A surface F atom (bonded to Al; accepting an H bond from N; 0.1 Å below the adsorbate-free surface's top heavy atom; F-Al 1.67 Å; one of 3 alike) beside intact adsorbed NH3 on AlN(0001), with three F for every four top Al atoms (coverage 1.00 per nm²) was studied in r²SCAN ΔSCF on r²SCAN+rVV10 geometries (remark: its lab check passed, but had no case like this; the slab has an unscreened polarization field; the slab's own field lowers the top's lines by roughly 0.55 eV against the substrate's; a bond of the surface opens), where its F 1s BE (vs. E$_{vac}$ of the adsorbate-free surface, one-point calibration to experiment) equals 690.62 eV.

Si$_3$H$_8$ on the Si-terminated tetragonal WSi$_2$(112) surface at an initial Cl coverage of 8.0 atoms/nm² (1.24 nm² cell) was studied in rev-vdW-DF2 (remark: the surface itself rearranges; the layer rearranges into a lower form than its reference; the layer has a lower arrangement that the search missed; may include a further rebuilding of the surface), where its Bader net charge Q$_{ads}$ equals 0.02 e, its work function change upon adsorption, ΔΦ equals 0.04 eV and its highest harmonic vibrational frequency of the adsorbate equals 2161 cm⁻¹.